{"formula": "Al4 Ga1 N2 P3", "sg": "R3m", "case": "-0.8% biaxial strain in the (10-10) plane", "xc": "DFT-HSE06", "calculated direct band gap [eV]": 0.486}